(NH4)3Si4H8Cl3 in P2 / r2SCAN+rVV10 / E_form -0.40 eV per atom
Na₃PSe₃S in R3m, rhombohedral / r2SCAN+rVV10 / density ρ 3.31 g cm⁻³ / atomization energy per atom 3.21 eV per atom
RbLi2F3 in I4/mmm / r2SCAN meta-GGA / density ρ 3.57 g cm⁻³ / formation energy ΔEcp relative to the most competing phases 17 meV/atom / atomization energy per atom 4.14 eV per atom
Ca(BF₄)₂ in I4/m, tetragonal / r2SCAN+rVV10 / static k value 3.9